amorphous phase of In-Ga-Zn-O with 5:1:3 cation stoichiometry, O atom (bonded to 3 In and 2 Zn at 2.04 to 2.56 Å), defect-free, melt-quenched sample 2 | r²SCAN (remark: such values missed their lab check; a learned potential made the glass) | C_Q (e²qQ/h) of ¹⁷O 0.89 MHz | electric field gradient asymmetry parameter 0.83